First-principles data

Ru(0001)-p(2×2)-O (θ = 1/4, hcp sites), surface Ru atom (bonded to 9 Ru, and to 2 C of the adsorbate; 1.0 Å below the adsorbate-free surface's top heavy atom) beside intact adsorbed hexafluorobutadiene, coverage 0.99 per nm² by r²SCAN ΔSCF on r²SCAN+rVV10 geometries (remark: its lab check passed, but had no case like this; at best metastable, as a reacted form is lower; a bond of the surface opens) -> binding energy of the Ru 3d5/2 photoemission line (zero at the Fermi level, calibrated using one measured line) 279.82 eV, ΔE$_B$(Ru 3d5/2) relative to the substrate line -0.18 eV, Ru 3d5/2 initial-state shift vs. the substrate line -0.31 eV, screening component of the substrate-referenced ruthenium 3d5/2 binding-energy shift 0.13 eV